DFT results

- AlGaInN3 (space group #156), Vac_Al[0] center, 24 atoms per supercell, pure elements as reference: r²SCAN formation energy 8.25 eV
- LaSrTeSe (space group #160), Vac_Te[0] center, 28 atoms per supercell, pure elements as reference: GGA-PBEsol formation energy 3.99 eV
- AlV3Nb2 (space group #166), Nb_Al[0] center, 24 atoms per supercell, pure elements as reference: DFT-LDA (remark: doubtful: it includes the strain energy of another functional's geometry) formation energy 0.95 eV
- NiRh3Mg4 (space group #166), Vac_Rh[0] center (8-fold site), 32 atoms per supercell, pure elements as reference: OFR2 (remark: doubtful: it includes the strain energy of another functional's geometry) formation energy 1.03 eV
- SnPd6Cr (space group #123), Vac_Pd[0] center (next to 8 Pd and 4 Sn), 32 atoms per supercell, pure elements as reference: mBEEF (remark: doubtful: it includes the strain energy of another functional's geometry) formation energy 0.85 eV
- In3N2P (space group #9), N_P[0] center, 36 atoms per supercell, pure elements as reference: r²SCAN formation energy 0.61 eV
- La5Si3O (space group Fmmm), neutral La vacancy (17-fold site), 36-atom cell, from the pure elements: PET-MAD-S 1.6 (machine-learned potential) formation energy 2.22 eV
- Ta2Hf2C3 (space group #160), Ta_Hf[0] center (3-fold site), 28 atoms per supercell, pure elements as reference: PET-OMat-S (machine-learned potential) formation energy 0.32 eV
- Bi2SnIn9 (space group #123), Sn_In[0] center (site 3 of 4), 24 atoms per supercell, pure elements as reference: SevenNet-l3i5 (machine-learned potential) (remark: doubtful: it relaxed to a cell whose proportions differ from the given one's by over 8%) formation energy 0.02 eV
- Ni2Y2Te (space group #187), Ni_i[0] center, 35 atoms per supercell, pure elements as reference: GGA-PBEsol formation energy 0.27 eV
- ordered Hf0.25Zr0.75 (space group #25), Vac_Zr[0] center (site 3 of 3), 32-atom supercell, Hf-rich conditions: MACE-MPA-0 (machine-learned potential) formation energy 2.43 eV
- ZnNi2V (space group #123), C_i[0] center, 32 atoms per supercell, pure elements as reference: HSE (remark: doubtful: it includes the strain energy of another functional's geometry) formation energy -0.05 eV